Simulation summary

crystal, space group, case, theory, remark, result
monoclinic HfO2, P21/c, "Si on Hf's site next to a vacancy of O, on the O site with 3 Hf neighbours at a mean 2.08 Å, net spin 0 μB at charge 0 and 1 μB at charge -1", DD-r²SCAN, -, trap level E_t − E_v (0/1-) 4.98 eV; trap depth E_c − E_t (0/1-) 1.60 eV
SiH3Cl adsorbed on Ni-terminated δ-Ni2Si(100) (axes b < a < c) precovered with 5.7 Cl per nm², -, 1.05 nm² cell, optB88-vdW//rev-vdW-DF2, "the same calculation in rev-vdW-DF2 missed its lab check on clean surfaces; the layer rearranges into a higher form than its reference, and a lower one may exist", adsorbate binding energy (negative = attractive) -1.32 eV
interfacial Hf in the Ru(0001)/Ti-TiN(111) coincidence interface (Ti-terminated TiN), -, "areal solute density 1/1.01 nm⁻², commensurate 16:13 surface cells, θ = 13.9°, ε(TiN) = 0.3%, 0.3%", r²SCAN, "this method missed its lab check; an idealized interface, with no sites tried inside the TiN; the conductor would break within itself first", "effect of solute on work of separation, per solute atom, Rice-Wang (positive = cohesion-enhancing, negative = embrittling), TiN-side fracture surface carrying the solute 2.09 eV; ΔW_sep (solute on the TiN fracture surface) 0.33 J/m^2"
"boron-doped amorphous silica (4 B per 15 Si, Si30B8O72 supercell)", -, "reaction B-O + HCl → B-Cl + H-O of one molecule with one B-O bond, for one 1.36 Å B–O bond chosen for a low-energy transition state, attacked B bonded to 3 O, leaving O bonded to 1 B and 1 Si with a bond angle of 138°", r²SCAN+rVV10, the glass is a bond-switching model; the attacked bond doesn't fully break, ZPE correction to the barrier measured from the separated reactants (free gas and empty glass) 0.00 eV; ZPE-corrected minus uncorrected reaction energy (both measured from the free gas and the empty glass) 0.13 eV
hydroxylated β-Ga2O3(010) at a terminal OH coverage of 5.8 nm⁻² and a bridging OH coverage of 5.8 nm⁻², -, "surface Ga atom (bonded to 5 O, and to Cl of the adsorbate; 1.8 Å below the adsorbate-free surface's top heavy atom) beside the adsorbed product of the step O-H* + AlCl3 → O-AlCl2* + HCl, coverage = 0.73/nm2", PBEsol ΔSCF on r²SCAN+rVV10 geometries, "its lab check passed, but had no case like this; its calibration, in a metal, may not carry over; the product may have lower forms", "Ga 2p3/2 binding energy (referenced to the vacuum level of the adsorbate-free surface, calibrated to one measured line) 1122.30 eV"
RuF adsorption on the Ru/Si-terminated CsCl-type RuSi(110) surface bearing 4.1 F per nm², -, simulation cell of 0.97 nm² in the surface plane, rev-vdW-DF2, -, nearest surface Si distance from adsorbate Ru 2.30 Å; shortest bond from adsorbate Ru to surface Ru 2.39 Å; d_Ru–F of the adsorbed species 1.86 Å
short-circuited TiN(111)/Al0.67Sc0.33N(0001)/TiN(111) capacitor with a wurtzite film and Ti-terminated electrodes, -, "8 cation planes thick, ordered alloy with zigzag chains of the rarer cation, rock-salt TiN strained to fit the film, abrupt single-domain model, polarized from bottom to top, with one added H atom in the layer of cation plane 4 from the bottom, one per 55 Å², neutral cell, planes counted from the interface that the polarization points away from", r²SCAN+rVV10, not checked against measurements; the electrode is strained by up to 5.6%, "local band energy relative to E_F in cation plane 7, with the defect minus without -0.28 eV; local band energy relative to E_F in cation plane 8, with the defect minus without -0.13 eV"
"amorphous mixed oxide of indium, gallium and zinc in the atomic proportions 10:1:1", -, "O atom (bonded to 3 In at 2.11 to 2.26 Å), pristine, quenched model 6", r²SCAN with semicore states, "such values missed their lab check; a learned potential made the glass; the sign means little, as η is near 1", ¹⁷O C_Q 2.11 MHz